Within r2SCAN, tetragonal LaPd$_{5}$Au$_{2}$ (space group No. 139) is found to have a cell volume per atom of 17 Å3/atom.
Within r2SCAN, Ba2Ag4Zn3Sn (space group P-4m2) is found to have an average volume of barium atoms by Bader partitioning of 27.3 Å3, an average volume of silver atoms by Bader partitioning of 25.1 Å3, an average volume of zinc atoms by Bader partitioning of 19.5 Å3 and an average volume of tin atoms by Bader partitioning of 27.5 Å3.